DFT results

r²SCAN predicts that the (10-11) Mo3N2 surface (space group No. 166) (9.8 Å film) has an E_surf of 2.64 J m⁻².
LAK predicts that Zr2Nb3TaGe4 (space group No. 6) has an electronic density of states near the Fermi level (within about 0.4 eV) of 0.319 states/eV per atom.
SCAN+rVV10 gives Br substituting for Se in BeAg2SiSe4 (space group I-4) (1 in 16) a total magnetic moment per cell of 1 Bohr magnetons and a max. atomic spin moment m_s of 0.241 Bohr magnetons.
r²SCAN gives the (100) surface of TaW4Mo4 (space group I4/mmm) (4.7 Å film) an electronic density of states near the Fermi level (within about 0.2 eV) of 1.784 states/eV per atom.
HISS predicts that Ba_Sr in SrMg5 (space group No. 191) (1 in 12) has an electronic density of states near the Fermi level (within about 0.4 eV) of 0.489 states/eV per atom.
N12-SX gives the (11-20) KYO2 surface (space group No. 194) (5.1 Å film) a theoretical E_gap of 2.54 eV.
r²SCAN predicts that W_Nb in rocksalt columbium carbide (space group No. 225) (1 in 16) has a unit cell dimension a of 4.473 Å, an average of the 6 shortest interatomic distances from the doping site of 2.213 Å and a volumetric strain based on volume per atom of -0.591 %.
HSE predicts that the (11-20) Cr2TaNbC4 surface (space group No. 166) (6.1 Å film) has a theoretical E_gap of 0.00 eV.
HLE17 gives the (010) BeZnS2 surface (space group No. 31) (21.7 Å film) a theoretical E_gap of 4.16 eV.
GGA-PBEsol gives chromium diboride (space group No. 166) a formation enthalpy of -0.46 eV atom⁻¹. In experiments on CrB2 (C32, hexagonal, P6/mmm), the formation enthalpy is -31 kcal/mol.
HISS gives a nanosheet of digallium trisulfide (space group No. 36) (1 layer) a theoretical smallest direct gap of 3.451 eV and an orientationally averaged effective hole mass (harmonic average) of 0.568 m0. In the lab, bulk Ga2S3 (Cc) shows a band gap of 3.2 eV.
HSE predicts that the (101) Ba2TeH2 surface (space group No. 139) (12.4 Å film) has a theoretical smallest direct gap of 2.326 eV.
MACE-MPA-0 (machine-learned potential) gives the (100) Ga5N2P3 surface (space group No. 44) (7.1 Å film) an E_surf of 0.59 J m⁻².
GGA-PBEsol predicts that Nb3WMo2 (space group No. 8) has a formation enthalpy of -0.10 eV atom⁻¹.
HSE gives the (100) InAl4As3Sb2 surface (space group No. 5) (18.8 Å film) a nearest-neighbor distance averaged over all atoms of 2.531 Å, a distance between the top and bottom atomic planes of the slab of 17.87 Å and a shortest nearest-neighbor distance of 2.452 Å.
MACE-MPA-0 (machine-learned potential) predicts that a neutral Sb vacancy (next to 2 Fe and 8 Zr) in Zr10FeSb5 (space group C2) (32-atom cell, from the pure elements) has a formation energy E_f of 3.44 eV.
HSE predicts that the (10-11) surface of Au4Zn (space group R-3m) (5.0 Å film) has a theoretical E_gap of 0.00 eV.
GGA-PBEsol gives the (11-20) surface of Ti2Cr2CN3 (space group R-3m) (4.4 Å film) a nearest-neighbor distance averaged over all atoms of 1.979 Å, a distance between the top and bottom atomic planes of the slab of 3.090 Å and a shortest nearest-neighbor distance of 1.891 Å.
r²SCAN gives Si_Ge⁰ (6-fold site) in HfGe3Si2N8 (space group No. 12) (28-atom cell, from the pure elements) a formation energy E_f of -2.39 eV.
MACE-MPA-0 (machine-learned potential) gives Vac_Zn⁰ (site 3 of 3) in MgCu4Zn3 (space group No. 123) (32-atom cell, from the pure elements) a formation energy E_f of 1.14 eV.
BEEF-vdW gives a neutral Si interstitial in Ba3Fe3Si2TaO14 (space group P321) (46-atom cell) (remark: not the ground state) a total magnetic moment per cell of 26 Bohr magnetons and a max. atomic spin moment m_s of 3.712 Bohr magnetons.
PET-MAD-S 1.6 (machine-learned potential) gives Bi_Si (next to 4 Si and 4 Zr) in zirconium disilicide (space group No. 15) (1 in 20) an energy of substitution of 1.45 eV.
GGA-PBEsol gives Mn substituting for Fe (site 2 of 3) in Fe3Pt4Ni (space group Pmma) (1 in 12) an electronic density of states near the Fermi level (within about 0.4 eV) of 0.883 states/eV per atom, a spin polarization near E_F of -26.22 %, a total magnetic moment per cell of 43.93 Bohr magnetons and a max. atomic spin moment m_s of 3.513 Bohr magnetons.
r²SCAN gives S_Ga⁰ in HfGaS (space group No. 129) (48-atom cell, from the pure elements) a formation energy E_f of -1.41 eV.
HSE gives Bi substituting for Zr in MgZrF6 (space group Fm-3m) (1 in 4) a theoretical maximum gap around the Fermi energy of 4.940 eV, a theoretical electronic gap between occupied and empty levels of 1.538 eV, a total magnetic moment per cell of 1 Bohr magnetons and a max. atomic spin moment m_s of 0.216 Bohr magnetons.
HISS gives the (100) surface of UPS (space group P4/nmm) (3.7 Å film) (remark: doubtful: this k-mesh is coarse for a metal) a work function of 5.10 eV.
GGA-PBEsol predicts that Ge substituting for C in Si11C (space group P3m1) (1 in 4) has an electronic density of states near the Fermi level (within about 0.4 eV) of 0.087 states/eV per atom.
r²SCAN predicts that the (001) α-TeVO4 surface (18.1 Å film) has an E_surf of 0.52 J m⁻².
r²SCAN predicts that Bi_Sb in Pt5SnSb (space group No. 123) (1 in 4) has an electronic density of states near the Fermi level (within about 0.4 eV) of 0.377 states/eV per atom.
r²SCAN predicts that CeCu2Si2 (space group No. 139) (remark: doubtful) has an electronic density of states near the Fermi level (within about 0.2 eV) of 1.046 states/eV per atom.
GGA-PBEsol gives Ba3Be3As2PH3 (space group R3) an average high-frequency dielectric constant of 9.662 and a zero-frequency electronic refractive index (directional average) of 3.108.
r2SCAN+D3(BJ)-ATM predicts that BaLa2Pt (space group No. 166) has an electronic density of states near the Fermi level (within about 0.4 eV) of 1.447 states/eV per atom.